DFT results

Formula, Space group, Functional, Result
Li4HfGeO6, C2, HSE06, calculated direct band gap 5.93 eV; calculated band gap with SOC 5.84 eV; calculated smallest same-k valence-to-conduction gap with SOC 5.88 eV
V2O3F3, P1, HSE06, calculated direct band gap 2.83 eV